Computed values

bromine-passivated Si(100)-2×1 surface with one bromine atom on each dimer atom, etch step (*Si)2(*SiBr)SiBr + Cl2(g) → (*Si)2SiBrCl + *SiBrCl (Cl2 breaking the Si-Si dimer bond), simulation cell of 1.18 nm²
functional: r2SCAN+rVV10
new Si-Cl bond length in the product, shorter of two: 2.10 Å
product Si-Cl bond length, longer of two newly formed bonds: 2.10 Å

α-quartz SiO2(10-10) at 7.6 vicinal silanol groups/nm², etch step (*O)2SiF2 + HCl(g) → (*O)SiClF2 + *OH (HCl breaking the Si-O back bond; once the site has reacted with 1 HF), simulation cell of 1.31 nm²
functional: r2SCAN+rVV10
r(Si–Cl) (newly formed bond, product): 2.03 Å
r(O–H) (newly formed bond, product): 0.98 Å